Q: What does DFT (PBEsol) give for the (11-20) surface of FePt2 (P63/mmc) (8.6 Å film) (remark: doubtful)?
A: The spin polarisation near the Fermi level is -49.07 %.

Task: estimate the HSE06 hybrid DFT result for tetragonal Ag2 Au1 Mg3 (110) (No. 123) (9.3 Å film) (remark: doubtful).
Answer: density of states within about 0.2 eV of the Fermi level 0.267 states/eV per atom

Q: What does r2SCAN meta-GGA give for Mg2TaN3 (C2/m)?
A: The mean electron effective mass is 0.41 m_e.

Task: estimate the r2SCAN meta-GGA result for a Mg_Al center (site 4 of 6) in monoclinic Al3 Ga1 N3 P1 (No. 8) (1 in 18).
Answer: density of states within about 0.4 eV of the Fermi level 0.042 states/eV per atom

Task: estimate the PET-MAD-S 1.6 (machine-learned potential) result for orthorhombic Ga1 Pt3 Zn2 Zr3 (No. 38).
Answer: volume 17.4 Å³/atom

Q: What does r2SCAN meta-GGA give for a Sb_P center in monoclinic O5 P1 W1 (No. 15) (1 in 4)?
A: The substitution energy is 2.96 eV.

Task: estimate the PBEsol+D3 result for a neutral Zn vacancy in a sheet of PbZnTe2 (36-atom cell, from the pure elements) (remark: doubtful: it includes the strain energy of another functional's geometry).
Answer: formation energy 0.98 eV

Task: estimate the DFT-LDA result for monoclinic As5 P1 Sr2 (No. 8).
Answer: formation energy -0.63 eV/atom

Task: estimate the HSE06 hybrid DFT result for orthorhombic Bi1 Cu1 Pd1 Se3 (001) (No. 19) (13.3 Å film).
Answer: electron affinity 4.22 eV

Task: estimate the N12 result for I substituting for S (next to 2 Sn and 1 Zr) in ZrSn3S4Se4 (C2/m) (1 in 8).
Answer: calculated gap between filled and empty levels 0.000 eV

Q: What does MACE-MPA-0 (machine-learned potential) give for Ir substituting for Co (site 1 of 2) in LaYCo2 (C2) (1 in 14)?
A: The substitution energy is -1.26 eV.

Q: What does DFT (PBEsol) give for tetragonal H4 K2 Mg1 (001) (No. 139) (13.4 Å film)?
A: The electron affinity is 0.69 eV.